Compound, Symmetry, Theory, Atomic volume [Å³ per atom]
calcium hexafluorosilicate, "R-3, No. 148", r2SCAN+rVV10, 12